Calculated properties

transition-state theory on rev-vdW-DF2//r2SCAN+rVV10 run on clean Ge(111)-(2×2) with adatoms, reaction SiH2I2(g) → SiH2I* + I* (dissociative adsorption; SiH2I goes to the Ge rest atom and I to the Ge adatom) at an adatom and the nearest rest atom (bare Ge and bare Ge), 1.66 nm² cell (remark: r2SCAN+rVV10 missed its lab check on barriers) finished: log10 of the rate of crossing the barrier in s⁻¹ (from the gas at 1 Torr, per free site, 300 °C) = 2.3, log10 of the rate of crossing the barrier in s⁻¹ (from the gas at 1 Torr, per free site, 400 °C) = 2.0, log10 of the rate of crossing the barrier in s⁻¹ (from the gas at 1 Torr, per free site, 500 °C) = 1.8, log10 of the rate constant of crossing the barrier in s⁻¹ (from the adsorbed state, 300 °C) = 10.1, log10 of the rate constant of crossing the barrier in s⁻¹ (from the adsorbed state, 400 °C) = 10.4, log10 of the rate constant of crossing the barrier in s⁻¹ (from the adsorbed state, 500 °C) = 10.6